With LDA, we obtain for Hf2TaS5Se [Cm] an electronic DOS in a window of about ±0.2 eV centered on the Fermi energy of 0.298 states/eV per atom.